Co adatom on pseudomorphic 2 ML Cu/Ir(111) | RPBE (remark: not checked against measurements; the added element's arrangement is assumed) | lowest hopping diffusion barrier: 0.037 eV | exchange-mechanism migration barrier of the adatom at the surface: 0.445 eV
β-Si₃N₄(0001) functionalized with OH at 6.0/nm² and NH at 6.0/nm², band of the Si-O stretch of OH bonded to Si (3 modes per cell) at the reacting site before the step O-H* + HfCl4 → O-HfCl3* + HCl, A_cell = 1.5 nm² | r²SCAN+rVV10 (remark: such values missed their lab check in r2SCAN+rVV10) | ω_harm (intensity-weighted mean): 911 cm-1 | harmonic frequency with H replaced by D: 897 cm-1
gaseous S(NHMe), name: (methylamido)sulfur | ωB97M-V//ωB97X-D3(BJ) (remark: not checked against measurements) | IE_ad: 8.11 eV
perovskite (BaTiO₃)_8 containing 2 Ba-site Sr and 2 Ti-site Zr, one fully relaxed SQS supercell, Cm symmetry, apc ≤ bpc ≤ cpc | PBEsol on r²SCAN+rVV10 geometries (remark: not checked against measurements) | mean Z*aa(Ti): 6.12 e | average Born effective charge of Ti along the b axis: 6.12 e | average Born effective charge of Ti along the c axis: 5.37 e | mean Z*aa(Zr): 6.66 e | average Born effective charge of Zr along the b axis: 6.66 e | average Born effective charge of Zr along the c axis: 6.26 e
wurtzite AlN, (V(Al) + Sc(Al)) complex, overall spin moment 1 μB when the defect charge is -2, 0 μB when it is -3, metastable arrangement when it is -2 | HSE (remark: such values missed their lab check) | FWHM at 0 K of the luminescence from electron capture by a centre of charge -2: 0.54 eV
α-Al₂O₃(0001), clean to start with, with oxygen replaced by 2 fluorine atoms at 7.3 per nm², recoil ejection of AlF from the surface, AlF given 8.51 eV along the outward surface normal as one unit, bound by 1 Al-O and 2 Al-F bonds, Al 0.88 Å beneath the top atom, 1.37 nm² cell, T = 0 K, one MD run, leaving fragment counted as the kicked atoms and any ligands that stayed on them, without those that detached | r²SCAN molecular dynamics | vertical rise of the escaping fragment at 8.84 fs: 0.51 Å | vertical rise of the escaping fragment at 19.64 fs: 1.03 Å | vertical rise of the escaping fragment at 33.35 fs: 1.53 Å | vertical rise of the escaping fragment at 54.24 fs: 2.02 Å | vertical rise of the escaping fragment at 77.17 fs: 2.51 Å | vertical rise of the escaping fragment at 112.55 fs: 3.02 Å
OH-covered monoclinic HfO₂(1̄11) (2.3 terminal OH nm⁻², 2.3 bridging OH nm⁻²), band of the bend of OH bonded to Hf (one mode per cell) at the reacting site before the step O-H* + AlMe3 → O-AlMe2* + CH4, A_cell = 1.3 nm² | r²SCAN+rVV10 (remark: not checked against measurements) | IR intensity per cell with the field normal to the surface: 26 km/mol
the reaction Al(Me-amd)(CH3)2* → Al(CH3)2* + Me-amd* on Al/Ru-terminated RuAl(110), Me-amd: N,N'-dimethylacetamidinate | optB88-vdW//rev-vdW-DF2 (remark: this method puts whole depositions too far uphill) | surface reaction energy ΔE, each adsorbate in its own cell: -0.07 eV
Mo(PF₃)₅ adsorbed on the Mo(110) surface precovered with 3.4 × 10^14 I atoms/cm², lateral cell area: 1.75 nm² | rev-vdW-DF2 (remark: an adsorbed state may be short-lived) | shortest bond from adsorbate Mo to surface Mo: 2.72 Å | smallest bond length between F of the adsorbate and Mo of the surface: 2.30 Å | smallest bond length between P of the adsorbate and Mo of the surface: 2.34 Å | maximum Mo-P bond length within the adsorbate: 2.94 Å | maximum F-P bond length within the adsorbate: 1.74 Å
amorphous gallium zinc oxide with an atomic Ga:Zn ratio of 1:5, Zn atom (bonded to 4 O and 1 H; to 4 O without the defect; 1.76 Å from the defect) at interstitial H (charge -1; as H on metal; nearest metals Zn at 1.6 Å, Zn at 1.8 Å, Zn at 3.1 Å, Zn at 3.2 Å and Ga at 3.3 Å) | r²SCAN (remark: such values missed their lab check; a learned potential made the glass; usually not the lowest form at this charge) | ⁶⁷Zn C_Q: 19.4 MHz | η (EFG): 0.40
amorphous hydrogenated silicon-rich nitride (SiN:H) with 13 atomic percent hydrogen (simulation cell Si₅₂N₅₆H₁₆), reaction Si-Si + H2 → Si-H + H-Si of one molecule with one Si-Si bond, Si–Si scission at a site chosen as representative, 2.43 Å bond, target Si bound to 1 H, 2 N and 1 Si, leaving-group Si to 3 N and 1 Si at 91°, 98° and 145° to the cleaved bond | transition-state theory on r²SCAN+rVV10 (remark: not checked against measurements; the glass is a bond-switching model; other bonds change too; no tunnelling or back reaction) | log₁₀ A (pre-exponential factor A in s⁻¹, with zero-point correction, 25 °C): 11.7 | lg k at 400 °C (rate constant k in s⁻¹, reactant molecule already beside the bond): -5.9 | log10 of the rate in s⁻¹, normalized per bond, at the equilibrium gas loading for 1 bar and 400 °C: -10.6 | log₁₀ A (pre-exponential factor A in s⁻¹, with zero-point correction, 400 °C): 11.4 | lg k at 900 °C (rate constant k in s⁻¹, reactant molecule already beside the bond): 1.2 | log10 of the rate in s⁻¹, normalized per bond, at the equilibrium gas loading for 1 bar and 900 °C: -3.3
the gas-phase ligand exchange TiBr4 + TiCl4 → TiBr3Cl + TiBrCl3 | ωB97M-V//ωB97X-D3(BJ) (remark: not checked against measurements) | singlet TS enthalpy at 298 K with respect to the isolated reactants (step 2 of 2): 14.0 kJ/mol
Si₂N₂O/Si(001), Si atom (bonded to 1 O at 1.67 Å, 2 N at 1.73 to 1.77 Å and 1 Si at 2.36 Å; 1.3 Å from the defect's centre; 1.1 Å into the amorphous Si2N2O from the interface) at an O vacancy (charge 0; 0.5 Å into the amorphous Si2N2O from the interface) in a stack | PBEsol ΔSCF on HSE06 geometries (remark: atoms' shifts narrowly missed their lab check; one small model of the interface; the frozen core made Si's shifts 12% too large in test molecules) | Si 2p chemical shift relative to the same atom in the absence of the defect: -0.53 eV | initial-state component of the Si 2p CLS vs. the same atom in the defect-free cell: 0.02 eV | final-state contribution to the Si 2p core-level shift relative to the same atom without the defect: -0.55 eV
HfB2 (P6/mmm), Ag on B's site | optB86b-vdW on r²SCAN geometries (remark: not checked against measurements; may not be converged with the cell's size) | Ag impurity formation energy, referenced to bulk Ag and bulk B: 5.88 eV
amorphous indium zinc oxide with an atomic In:Zn ratio of 1:1, Zn atom (bonded to 4 O; 3.26 Å from the defect) at an O vacancy (charge 0; the missing O was bonded to 4 In; nearest metals In at 1.4 Å, In at 2.0 Å, In at 2.4 Å, In at 2.5 Å and Zn at 3.3 Å) | r²SCAN (remark: such values missed their lab check; a learned potential made the glass) | ⁶⁷Zn C_Q: 16.7 MHz | η (EFG): 0.26
bulk diffusion of Sn in Rh | GGA-PBEsol (remark: the same calculation in r2SCAN missed its lab check) | vacancy-mediated migration barrier of substitutional Sn on Rh sites, as an Sn–vacancy pair: 2.06 eV
zircon-type HfSiO₄, (Si(Hf) + Si(Hf)) complex, charge +3, spin 3/2, about C1 symmetry, nucleus: O with 1 Si at 1.68 Å and 1 Hf at 2.18 Å, 2.82 Å from the atom with the most spin | PBEsol on HSE06 geometries | isotropic ¹⁷O HFCC: -9.66 MHz | A_dip(¹⁷O) (A∥ = A_iso + 2A_dip): -29.6 MHz | electric quadrupole interaction constant eQV_zz/h of O-17: -8.55 MHz | N↑ − N↓ in the atom's Voronoi cell: 0.624 electrons
amorphous phase of In-Ga-Zn-O with 5:1:6 cation stoichiometry, O atom (bonded to 1 In, 1 Ga and 2 Zn; 3.24 Å from the defect) at an O vacancy holding one H (charge -1; as H on metal; the missing O was bonded to 1 In, 1 Ga and 2 Zn; nearest metals Ga at 1.5 Å, Zn at 1.9 Å, In at 2.0 Å, Zn at 2.7 Å and Zn at 2.8 Å) | HSE06 on r²SCAN geometries (remark: such values missed their lab check; a learned potential made the glass; it may ionize in a larger cell; metals trap two of the electrons, and in HSE06 such forms are almost never as stable as charge +1) | ¹⁷O C_Q: -3.51 MHz
InGaZnO₄ (P2/m), (V(Zn) + W(In)) complex, cations ordered, In site, first shell of 6 O with mean distance 2.19 Å, m_tot = 0 μB at q = +1 and 1 μB at q = 0 | HISS (remark: this method missed its lab check) | (1+/0) defect level above the top of the valence band: 3.11 eV | (1+/0) defect level below the bottom of the conduction band: 0.93 eV
a bilayer of H-MoSTe (Te-Mo-S from the bottom) on MoSe2 in AbA AbA stacking, sites lettered from the bottom, anions in capitals, strained to a common lattice | r²SCAN+rVV10 (remark: not checked against measurements) | energy relative to AbA BcB stacking: 63.95 meV per unit cell | interlayer spacing d (between the facing atomic planes): 4.046 Å | electrostatic potential of the top vacuum region relative to the bottom one: -1436.7 mV
AlH2(N(CH3)3) adsorbed on Al/Cu-terminated θ-CuAl2(101) | r²SCAN+rVV10//rev-vdW-DF2 (remark: the same calculation in rev-vdW-DF2 missed its lab check) | E_f (vs. Al(s), CH₄(g), NH₃(g), H₂(g)): 1.52 eV
amorphous phase of In-Ga-Zn-O with 2:1:3 cation stoichiometry, O atom (bonded to 3 In and 1 Zn; 3.49 Å from the defect) at interstitial H (charge +1; as a hydroxyl; nearest metals Ga at 2.2 Å, Zn at 2.4 Å, Zn at 2.6 Å, Ga at 2.9 Å and In at 2.9 Å) | r²SCAN (remark: not checked against measurements; a learned potential made the glass; without the cell's charged background, about 0.2 eV higher per unit of positive charge; with the core hole its sign may differ) | initial-state contribution to the O 1s binding energy shift from the average over O atoms in the defect-free film: 0.09 eV | initial-state O 1s core-level shift (CLS) from the same atom's binding energy in the pristine structure: 0.13 eV
aqueous cleavage of the Si-O bond of Si(OH)2F-OH by two HF, associative mechanism, not the lowest pathway located, 3 additional explicit waters, preformed etchant complex at 1 mol/L | PBE0-D3(BJ)/SMD//B3LYP-D4 (remark: this method missed its lab check) | effective activation Gibbs energy at 25 °C (maximum rise above the lowest preceding minimum, reactants included): 47.2 kJ/mol
MgO (Fm3̄m), Feᵢ defect, at the global minimum of its migration energy profile | GGA-PBEsol (remark: a rival form or path lies close; not checked against measurements) | relaxation volume in charge state 0: 27.9 Å3